First-principles data

Calculations on a random alloy of CuIn0.875Ga0.125Se2 (I-42d) with HSE06 yield a computed band gap of 0.82 eV. With r²SCAN, we obtain for YHfAu4(100) surface (P4/mmm) (top layer HfAu2, then YAu2) a work function of 4.34 eV. With r²SCAN, we obtain for BaRuO4 (P21/c) a volume of 17.2 Å³ per atom. Calculations on Ni3In(100) surface (Pm-3m) (top layer NiIn, then 2 Ni) with r²SCAN yield a work function of 4.21 eV. With r2SCAN with HSE06 band edges, we obtain for an Ag vacancy in Ag2CdO4 (I41/a) a zero phonon line (hole capture at charge +1) of 1.39 eV, a relaxation energy (hole capture at charge +1) of 0.69 eV, a mean phonon energy (hole capture at charge +1) of 45 meV, a lower bound on the Huang Rhys factor (hole capture at charge +1) of 15.2, a classical barrier to nonradiative capture (hole capture at charge +1) of 0.18 eV and an emission peak if radiative (hole capture at charge +1) of 0.70 eV. Calculations on a Zn-on-S antisite in Y2ZnS4 (Pnma) (site 8d at 0.17 0.52 0.25, in the growth that favours it most) with r2SCAN with HSE06 band edges (remark: further charges may be stable) yield a formation energy with Fermi level in mid gap of 1.77 eV. With r²SCAN, we obtain for CaNiPt(101) surface (Imma) (top layer Ca, then NiPt2) a work function of 2.09 eV. With HSE06, we obtain for the (110) surface of LiZnN (F-43m) (ending in LiZnN over LiZnN, from the bulk band edges) an ionization energy of 4.19 eV. With r2SCAN+rVV10, we obtain for tetradymite-type Bi2Te2Se(0001) surface (top layer Te, then Bi) an outer atoms move out from slab middle (Te) of -0.02 Å. Calculations on BiAsS3(100) surface (Pnma) (top layer S, then As (out of AsS), S, S (out of AsS) and 2 Bi) with r2SCAN+rVV10 yield an outer atoms move out from slab middle (S) of -0.01 Å. With r2SCAN on a learned potential's paths, we obtain for Si hopping between interstitial positions in tetragonal tungsten silicide (I4/mmm) (path: the easiest) a migration barrier of 0.41 eV. Calculations on ZnIn2Se2S2 (P1) with r2SCAN+rVV10 with HSE06 band edges yield a p type limit above valence band of 0.95 eV and a n type limit below conduction band of 0.07 eV.